Crystal	Symmetry	Method	Result
Ca5In2Bi6	Pbam	r²SCAN+rVV10	nearest neighbours (In–Bi) 2.92 Å; nearest neighbours (Ca–Bi) 3.23 Å
Ag4 Ca2 In1 Sn3	No. 115	DFT (r2SCAN)	energy of formation -0.30 eV per atom
Ac1 Br1 Ge1 Mg1	No. 166	hybrid DFT (HSE06)	calculated band gap 1.36 eV
PuPd5	Cmmm	DFT (r2SCAN)	unscreened plasma energy of free electrons 3.70 eV; least unscreened plasma energy over polarisations 3.28 eV; lowest plasmon 9.69 eV; sunlight absorbed by an opaque piece 43 %; daylight through a 10 nm film 23 %; width of hyperbolic range 0.00 eV
C12H18N2O4	No. 2	r²SCAN+rVV10	energy above hull 182 meV/atom; cohesive energy 4.62 eV/atom; density 1.44 g/cm³
Ga1 Sc3 Te2	No. 12	DFT (r2SCAN)	electrons per atom (filled shells, Sc 3d) 1.8; band centre from the Fermi level (filled shells, Sc 3d) -2.03 eV; electrons per atom (filled shells, Ga 4s) 1.3; band centre from the Fermi level (filled shells, Ga 4s) -5.97 eV; electrons per atom (filled shells, Ga 4p) 2.8; band centre from the Fermi level (filled shells, Ga 4p) -1.17 eV
Ti2VSi6	C222	DFT (r2SCAN)	interband ε2 (0.5 eV) 42; interband ε2 (0.75 eV) 28; interband ε2 (1 eV) 25; interband ε2 (1.25 eV) 23; interband ε2 (1.5 eV) 21; interband ε2 (2 eV) 18
F6 Fr2 K1 Mn1	No. 139	r²SCAN+U	energy of formation -2.99 eV per atom